Computed values

| Compound | System | Functional | Remark | Result |
|---|---|---|---|---|
| C vacancy with 2 N in place of 2 Si beside it near the interface of SiO2 on the polar faces of 4H-SiC | 3.8 Å from the SiO2/4H-SiC(0001) Si-face interface (interface 1), on the 4H-SiC side | HSE06 | one site in one model | net spin moment (charge state +4) 0.00 μB |
| •N≡Si2Ga dangling bond with an added H, near the interface of Si3N4 on polar-face Al0.25Ga0.75N | Al0.25Ga0.75N(0001) metal face/a-Si3N4 interface 1, 1.3 Å into the Si3N4 | HSE06 | one site in one model | net spin moment (charge state 0) 0.00 μB |
| H interstitial near the SiO2–Si(111) interface | d = 3.4 Å from interface 1 into a-SiO2, bonding: 1 O (q = +1), 1 Si (q = -1) | HSE06 | one site in one model; its rebonding leaves an atom further out short of a bond; the H stays a proton, with its electrons on the stack's own atoms | net spin moment (charge state 0) 1 μB; length of the H atom's shortest bond, to O (charge state 0) 0.965 Å; intrinsic atomic orbital (IAO) charge of the H atom (charge state 0) 0.40 e; largest Hirshfeld spin of one atom, on Si (charge state 0) 0.51 μB |
| oxygen vacancy with an added nitrogen atom near the interface of HfO2 deposited on GaN(0001) | 0.8 Å from the Ga-face GaN (0001) interface (interface 1) into the amorphous HfO2 | HSE06 | one site in one model | net spin moment (charge state -1) 0.00 μB; length of the N atom's shortest bond, to Ga (charge state -1) 1.829 Å; intrinsic atomic orbital (IAO) charge of the N atom (charge state -1) -0.90 e |
| O vacancy near the interface of SiO2 on the polar faces of Al0.25Ga0.75N | N-face (000-1) Al0.25Ga0.75N/a-SiO2 interface 2, site 4.1 Å into the SiO2, bonded to 2 Si | HSE06 | one site in one model | net spin moment (charge state +2) 0.00 μB; shortest distance across the vacancy, Si-Si (charge state +2) 3.68 Å |
| O interstitial near the HfSiO4–Si(001) interface | 0.8 Å into the amorphous HfSiO4 from interface 2, the lower (001) face of Si against HfSiO4, bonded to 2 Hf at charge 0, bonded to 1 Hf + 1 Si at charge -2 | HSE06 | one site in one model; the defect moves or rebonds away from this site | net spin moment (charge state 0) 0.00 μB; length of the O atom's shortest bond, to Hf (charge state 0) 1.946 Å; intrinsic atomic orbital (IAO) charge of the O atom (charge state 0) -0.78 e |
| Ru interstitial inside the layer of free-standing monolayer 2H-MoS2 | - | HSE06 | the same atoms are lower as another defect; such sites, shapes and spins missed their lab check | net spin moment (charge +1) 3 μB; distance from the Ru atom to its nearest neighbour, S (charge +1) 2.20 Å; Bader charge of the Ru atom (charge +1) 0.26 e; net spin moment (charge 0) 2 μB; distance from the Ru atom to its nearest neighbour, S (charge 0) 2.20 Å; Bader charge of the Ru atom (charge 0) 0.28 e |
| an O vacancy near the interface of amorphous Al2O3 on β-Ga2O3(-201) | 1.1 Å into the amorphous Al2O3 from interface 1, at a site bonded to 3 Al | HSE06 | one site in one model | net spin moment (charge state +2) 0.00 μB; shortest distance across the vacancy, Al-Al (charge state +2) 3.40 Å |